First-principles data

Fe3Ir8, (100) film, about 8 Å thick ({510} on the underlying cubic axes), with Co for the outermost Ir by HSE06 hybrid DFT (remark: doubtful) -> work function φ 4.84 eV
orthorhombic Ag2GeSbS4(010) in Pmn2_1, no. 31, 12.0 Å film by DFT-LDA (remark: doubtful) -> work function φ 5.14 eV
GeSiC in Cm, (010) surface, 5.0 Å film by DFT (PBEsol) -> work function φ 4.55 eV
Ni2AuSn4 in R-3m, (10-11) surface, 10.9 Å film by HSE06 hybrid DFT -> work function φ 4.41 eV
tetragonal CaRuBN(100) in P4/nmm, no. 129, 7.1 Å film by HSEsol -> work function φ 3.56 eV
TiRh, (001) film, about 8 Å thick, with Au for the outermost Rh by DFT-LDA -> work function φ 4.22 eV
Pt2Pd2Ni5 in C2/m, (100) surface, 10.4 Å film by DFT (PBEsol) -> work function φ 4.85 eV
tetragonal Nb6VPd(100) in I4/mmm, no. 139, 9.1 Å film by HSE06 hybrid DFT -> work function φ 4.36 eV